[RPBE//rev-vdW-DF2] N(CH3)2 adsorbed on Mo(321) precovered with 7.2 C per nm², 1.67 nm² cell (remark: the same calculation in rev-vdW-DF2 missed its lab check on clean surfaces; the surface itself rearranges; the clean surface's cell may differ in width): weakening of adsorption relative to the clean surface (positive if weaker) = -0.42 eV
[optB88-vdW//rev-vdW-DF2] atomic N adsorbed on Rh(111) precovered with 2.5 Me-amd per nm², 1.57 nm² cell, Me-amd: N,N'-dimethylacetamidinate (remark: the same calculation in rev-vdW-DF2 missed its lab check on clean surfaces; the clean surface's cell may differ in width): weakening of adsorption relative to the clean surface (positive if weaker) = -0.03 eV
[r2SCAN+rVV10//rev-vdW-DF2] CH2/Ir(111) (methylcyclopentadienyl precoverage 1.9 nm⁻²), lateral cell area: 1.61 nm² (remark: the same calculation in rev-vdW-DF2 missed its lab check on clean surfaces; an adsorbed state may be short-lived; the clean surface's cell may differ in width): weakening of adsorption relative to the clean surface (positive if weaker) = 0.12 eV
[optB88-vdW//rev-vdW-DF2] C2H5 adsorbed on the Ru(0001) surface with 1.9 preadsorbed EtCp ligands per nm², lateral cell area: 1.59 nm² (remark: the same calculation in rev-vdW-DF2 missed its lab check on clean surfaces; the clean surface's cell may differ in width): weakening of adsorption relative to the clean surface (positive if weaker) = 0.25 eV